Simulation summary

| Crystal | Space group | Method | r²SCAN energy gap with spin-orbit interaction [eV] |
|---|---|---|---|
| Sr14Nb6O29 | P1, #1 | r2SCAN + SOC | 3.79 |
| Rb8I3BrCl4 | R-3m, #166 | r2SCAN + SOC | 4.23 |
| Ba13Sn8Si6As22 | I-42m | r2SCAN + SOC | 0.93 |
| Cs3Tl3SrBr8 | R-3m | r2SCAN + SOC | 3.72 |
| WOCl4 | I4, #79 | r2SCAN + SOC | 2.08 |
| Ag2InCl5 | Cm, #8 | r2SCAN + SOC | 1.93 |
| K2SbF5 | P21/c | r2SCAN + SOC | 5.14 |
| Rb14Ba2O9 | P-3 | r2SCAN + SOC | 1.67 |
| Ba2ZnF6 | I4/mmm, #139 | r2SCAN + SOC | 5.71 |
| Ba2RuN2 | I4/mmm, #139 | r2SCAN + SOC | 0.07 |
| C2H6N8O3Pb | P21/c | r2SCAN + SOC | 4.15 |
| RbLi2BN2 | I4/mmm | r2SCAN + SOC | 3.85 |
| Ba2BeAs2 | Ibam | r2SCAN + SOC | 0.77 |
| Sr2ZnO3 | Immm | r2SCAN + SOC | 1.45 |
| CaAu2F12 | P-4m2 | r2SCAN + SOC | 2.09 |
| HfNb4S8 | P63/mmc | r2SCAN + SOC | 0.05 |